| Crystal | Symmetry | Case | Theory | Remark | Result |
|---|---|---|---|---|---|
| β-gallia | - | Zn_Ga–Mg_Ga, charge 0, spin 1, on the Ga site with 4 O at a mean 1.84 Å and the Ga site with 6 O at a mean 2.00 Å, about C1 symmetry, nucleus: Ga with 4 O at 1.81 to 1.90 Å, 4.81 Å from the atom with the most spin | DD-PBE0 on HSE06 geometries | the ground state is unsure; the isotropic part lacks core polarization | isotropic hyperfine parameter a(⁶⁹Ga) -33.6 MHz; dipolar hyperfine coupling T(⁶⁹Ga) (A∥ = A_iso + 2T) -0.47 MHz |
| amorphous In-Zn oxide (In:Zn = 1:5) | - | O atom (bonded to 1 In and 3 Zn at 1.99 to 2.12 Å), defect-free, quenched sample 3 | HSE06 on r2SCAN geometries | such values missed their lab check; a learned potential made the glass | ¹⁷O NMR quadrupolar coupling parameter C_Q 2.42 MHz |
| low-density non-crystalline InGaZnO₄ (mass density 5.24 g/cm³) | - | In atom (bonded to 5 O; 3.56 Å from the defect) at an O vacancy with one H 4.2 Å away (charge -1; as H on metal; the missing O was bonded to 2 In and 1 Zn; the metals nearest to the vacant site are In at 1.6 Å, In at 1.8 Å, Zn at 2.2 Å, Zn at 2.6 Å and In at 3.4 Å) | HSE06 on r2SCAN geometries | such values missed their lab check, which had only other elements; a learned potential made the glass; metals trap two of the electrons, and in HSE06 such forms are almost never as stable as charge +1 | quadrupole coupling constant C_Q of ¹¹⁵In -420 MHz |
| the aqueous equilibrium [Ge(C3H2O4)(OH)4]²⁻ + C3H4O4 ⇌ [Ge(C3H2O4)2(OH)2]²⁻ + 2 H2O | - | ligand, in any protonation state: malonate | LC-ωPBE-D3(BJ)/SMD//B3LYP-D4 with no outer waters | not checked against measurements, and ωB97M-V/SMD's mean absolute error on binding constants is 9.3 log units | common logarithm of the reaction equilibrium constant at 25 °C 10.4 |
| β-phase Si₃N₄ (10-10) surface with areal densities of 4.5 NH₂/nm² and 4.5 NH/nm² | - | band of the symmetric N-H stretch of NH2 bonded to Si (2 modes per cell) at the reacting site after the step N-H* + HfCl4 → N-HfCl3* + HCl, 1.3 nm² cell | DFT (PBEsol) | not checked against measurements; the product may have lower forms | surface-normal component of the infrared intensity per cell 5.8 km/mol |
| bare w-ZnO(10-10) | - | ordered monolayer of the carboxylic acid C11H5F17O2 (R-COOH → RCOO* + H*, R = 1H,1H,2H,2H-perfluorodecyl, H* on a surface anion), 2.98 molecules per nm², 1 per cell | BEEF-vdW on rev-vdW-DF2 geometries | this kind of calculation missed its lab check; such changes were mostly too negative | vacuum level shift ΔE_vac on coating, excluding band bending 0.53 eV |
| reactant complex of the gas-phase protolysis Ru(Me-amd)2(CO)2 + (CH3)2NNH2 → Ru(CH3N(CH3)NH)(Me-amd)(CO)2 + HMe-amd | - | singlet; HMe-amd: N,N'-dimethylacetamidine, Me-amd: N,N'-dimethylacetamidinate | r2SCAN-D4//ωB97X-D3(BJ) | not checked against measurements | enthalpy relative to the separated reactants at 298 K -30.9 kJ/mol |
| rutile TiO2 | P42/mnm | Zn on Ti's site, net spin 1 μB at charge -1 and 0 μB at charge -2 | DD-r2SCAN | one charge is never the lowest (negative U); depends on the cell's size; from an extrapolated curve; such values missed their lab check | E(q = -1, Req of q = -2) − E(q = -1, Req of q = -1) 1.25 eV; dimensionless Huang–Rhys coupling constant S for the defect relaxing in charge state -1 from its charge -2 geometry 34 |
| amorphous mixed oxide of indium, gallium and zinc in the atomic proportions 2:1:1 | - | O atom (bonded to 3 In and 1 Zn at 2.05 to 2.19 Å), defect-free, quenched sample 8 | r2SCAN meta-GGA | such values missed their lab check; a learned potential made the glass | ¹⁷O NMR quadrupolar coupling parameter C_Q 2.88 MHz; quadrupolar asymmetry 0.17 |
| the reaction SiH3CH3* → SiH2CH3* + H* on Si-terminated TaSi2(10-12) precovered with 6.5 I per nm² | - | 1.53 nm² cell | r2SCAN+rVV10//rev-vdW-DF2 | the same calculation in rev-vdW-DF2 missed its lab check on clean surfaces' barriers; the barrier may be far too high, as the path may not begin at the reactant's lowest pose; the surface itself rearranges; the layer rearranges into a higher form than its reference, and a lower one may exist; the search may have missed a lower arrangement of the layer; the barrier may be far too high, as the top wasn't joined to the reactant; getting through the layer probably has a higher barrier; no saddle, as the path falls straight to the products | apparent barrier along the proposed path, referenced to the gas-phase reactant 1.03 eV |
| subsurface interstitial H under the Si/Ti-terminated C54-TiSi2(131) surface | - | axes a < b < c, the most weakly bound atom of an adsorbed layer of 9.5 H atoms/nm² (7 per cell), with the others left on the surface, most stable site 2.15 to 4.3 Å deep | rev-vdW-DF2 | this method missed its lab check on pure metals | energy relative to the H adatom 0.69 eV |
| CF2 adsorbed on AlN(10-10), with one NH2 on each top Al and one H on each top N | - | coverage 1.08 per nm², reacted: CHF2 (with H from the surface, on N) | r2SCAN+rVV10 | not checked against measurements; other products may be lower | adsorption energy with surface reaction, referenced to the gas-phase molecule (exothermic negative) -3.10 eV |
| reaction of Mo(OH)F₅ with H₂O to form Mo(OH)₂F₄ and HF in the gas phase | - | - | r2SCAN-D4//ωB97X-D3(BJ) | the same calculation in ωB97M-V missed its lab check on transition metals' reaction enthalpies | 298 K reaction enthalpy 14.4 kJ/mol |
| the reactant complex of the gas-phase oxidative addition Cu(acac) + HI → CuH(acac)I | - | singlet; acac: acetylacetonate | ωB97X-D3(BJ) | - | scissile I–H bond distance 1.61 angstrom; bond order (Mayer) of the I–H bond broken on going from reactants to products 0.95; Cu-I bond distance (bond that forms during the reaction) 2.46 angstrom; MBO of the Cu–I bond that forms in the reaction 0.62; Cu-H bond distance (bond that forms during the reaction) 3.14 angstrom; MBO of the Cu–H bond that forms in the reaction 0.00 |
| O vacancy near the amorphous La₂O₃/amorphous HfO₂ interface | - | 1.5 Å into the amorphous La2O3 from interface 2, at a site bonded to 1 Hf + 2 La | TASK | one site in one model; the glass itself may hold the carrier; the same calculation in HSE06 missed its lab check | E(+1/0) − EV, with EV of amorphous La₂O₃ 3.91 eV |
| (100) face of bare copper | - | ordered monolayer of C6H6O (R-OH → RO* + ½ H2, R = phenyl), 4.51 molecules per nm², 2 per cell | BEEF-vdW on rev-vdW-DF2 geometries | this kind of calculation missed its lab check; such changes were mostly too negative | work function shift ΔΦ on coating -0.14 eV |
| amorphous In-Ga-Zn oxide (In:Ga:Zn = 10:1:1) | - | In atom (bonded to 5 O; 3.43 Å from the defect) at an O vacancy holding two H (charge +2; as one H on metal and a hydroxyl; the missing O was bonded to 2 In and 1 Ga; nearest metals Ga at 1.8 Å, In at 2.0 Å, In at 2.3 Å, In at 3.2 Å and In at 3.5 Å) | HSE06 on r2SCAN geometries | such values missed their lab check, which had only other elements; a learned potential made the glass | quadrupole coupling constant C_Q of ¹¹⁵In -151 MHz |
| interstitial metal atom, Mn, in a-SiN:H with hydrogen concentration of 20 at.% | - | mean over cells' lowest sites | PBEsol on r2SCAN geometries | not checked against measurements; the glass is a bond-switching model; the guest binds to a flaw of the glass in some cells | (2+/0) defect level above the top of the valence band 1.31 eV |
| a-SiO₂ with 2.1 OSiMe3/nm² and 2.1 OH/nm² | - | C atom (in C5H10O2; bonded to 2 O and C, and to C of the surface) of reacted tBuCOOH (turned into C6H13O2 (with CH3 from the slab, on Si)), coverage 0.69 per nm² | HSE06 ΔSCF on r2SCAN+rVV10 geometries | not checked against measurements; one small patch, and a learned potential made the glass; the surface is metastable, as it has a lower form; other products may be lower | core-level C 1s binding-energy shift (relative to C bonded to 2 O and C in gaseous tBuCOOH) -2.37 eV |
| rock salt GaN with Li on 4.17% of the cation sites and Nb on 4.17% of the cation sites | - | stress-free, one quasi-random Ga44Li2Nb2N48 cell | HSE06 on r2SCAN+rVV10 geometries | not checked against measurements | valence band edge relative to the wurtzite VBM, with levels aligned at the anions -0.07 eV; E_CBM − E_CBM(wurtzite), aligned at the anions -1.01 eV |
| tetragonal (P42/nmc) HfO2 with N on 3.12% of the anion sites and compensating vacancies on 1.56% of the O sites | - | clamped to the polar phase's (111) plane at 0% biaxial strain, in its own lowest orientation, Hf32O61N2 cell | r2SCAN+rVV10 | this method missed its lab check; the tetragonal cell is distorted, and is tetragonal only on average | energy referenced to the polar Pca21 film 54.9 meV per formula unit |
| Ba-doped tetragonal (P42/nmc) Hf₀.₂₅Zr₀.₇₅O₂ with Ba on 3.12% of cation sites and compensating vacancies on 1.56% of O sites | - | stress-free, one quasi-random Zr24Hf7BaO63 cell | r2SCAN+rVV10 | not checked against measurements; the tetragonal cell is distorted, and is tetragonal only on average | polycrystalline bulk modulus in the Hill approximation 158 GPa; GH 49 GPa |
| hexagonal vanadium aluminum carbide (V₂AlC) | #194 | vacancy-mediated silver diffusion, on Al's site, paired with a vacancy of Al | optB86b-vdW on r2SCAN geometries | not checked against measurements | impurity–vacancy binding energy (positive if attractive) -0.07 eV |
| gas-phase dissociative electron attachment e⁻ + SbMe2(OSiMe3) → SbMe2 + OSiMe3⁻ | - | - | r2SCAN-D4//ωB97X-D3(BJ) | not checked against measurements | thermodynamic threshold (T = 0 K) 0.75 eV |
| pristine (-111) facet of m-HfO₂ | - | one impact of a neutral 25 eV C atom, incident along the normal, aimed at a point 0.1 Å from the highest Hf atom, on a line that passes 1.69 Å from O at the top and 0.10 Å from Hf 0.9 Å below the top, slab at 0 K | PBEsol on r2SCAN geometries | not checked against measurements; one trajectory, not a mean; too near zero to tell its sign | energy of the relaxed post-impact slab and all outgoing species at rest, relative to the initial slab plus the isolated projectile 0.10 eV |
| aqueous oxidation of the Si-P bond of SiH2(OH)-PH2 (a cluster model of phosphorus-doped silicon) by H2SO5 | - | 3 further explicit waters, etchant at 1 mol/L, its parts already together, multistep oxidation | ωB97M-V/SMD//B3LYP-D4 | this method missed its lab check | Gibbs free energy of the reactant complex relative to the separated reactants at 25 °C 17.9 kJ/mol; Gibbs energy of the first transition state relative to the separated reactants (P-O forms, O-O breaks and H transfer, 25 °C) 88.7 kJ/mol; Gibbs energy of the first intermediate relative to the separated reactants (with the bond whole after the oxidant has split, 25 °C) -311.0 kJ/mol; Gibbs energy of the second intermediate relative to the separated reactants (with the bond whole after the oxidant has split, 25 °C) -323.1 kJ/mol; third transition-state free energy at 25 °C for silicon–oxygen bond formation with hydrogen transfer, referenced to infinitely separated reactants -310.4 kJ/mol; Gibbs energy of the third intermediate relative to the separated reactants (adduct after the oxidant has split, 25 °C) -345.2 kJ/mol |
| the reaction AlH2(Cp)* → AlH2* + (Cp)* on Al/Ru-terminated RuAl(110) | - | - | r2SCAN+rVV10//rev-vdW-DF2 | this method puts whole depositions too far uphill; an adsorbate's ring lies on the surface, and has nearly left its metal; the slab's lower magnetic state isn't used | ΔrE for separately adsorbed species 0.10 eV |
| isolated Au adatom at the A step of stepped Zr(0001) (square microfacet) | - | - | RPBE | the program warned about an electronic state; the slab's magnetism may be an artefact | adatom energy at the step bottom relative to the terrace -0.277 eV |
| tetragonal Al₃Hf | #139 | free-standing 0.56 nm diameter [110] nanowire, D022 structure, 8 atoms per repeat, as Al6Hf2 | RPBE on rescaled r2SCAN geometries | partly reconstructed from the ideal cut; functionals differ widely on its moments | largest atomic moment, m_max 0.26 μ_B; lowest signed atom-resolved magnetic moment (positive along the largest moment) 0.00 μ_B; net magnetic moment per 8-atom cell (sum of atomic moments) 0.60 μ_B |
| the reaction SiHBr2* → SiHBr* + Br* on Si-terminated hexagonal MoSi2(10-11) | - | - | optB88-vdW//rev-vdW-DF2 | the same calculation in rev-vdW-DF2 missed its lab check; the surface itself rearranges; a bond is so stretched that an adsorbate may be little more than its pieces; the path may not begin at the reactant's pose | activation energy from the adsorbed reactant 0.24 eV |
| amorphous In-Ga oxide (In:Ga = 1:1) | - | In atom (bonded to 5 O; 2.95 Å from the defect) at interstitial H (charge +1; as a hydroxyl; nearest metals Ga at 2.4 Å, In at 2.6 Å, In at 2.6 Å, In at 2.7 Å and In at 2.9 Å) | HSE06 on r2SCAN geometries | such values missed their lab check, which had only other elements; a learned potential made the glass | quadrupole coupling constant C_Q of ¹¹⁵In 300 MHz |
| Zn₂SnO₄ (P₄₁₂₂):Si_Sn 25%, 3.1×10²¹ cm⁻³ | - | periodic array of neutral dopants, at the undoped r2SCAN lattice, no spin-orbit coupling | r2SCAN meta-GGA | not checked against measurements | change in energy with doping of the lowest level arising from valence band edge splitting -0.016 eV; lowest-sublevel spectral weight of the split valence band edge Ev 29 %; doping shift ΔEv of the second-lowest-energy component of the split VB edge 0.068 eV; spectral weight of the second-lowest VBM-derived level 44 %; ΔE on doping of the third-lowest level into which the VB edge splits 0.256 eV; spectral weight of the third-lowest split valence-band-edge level 19 % |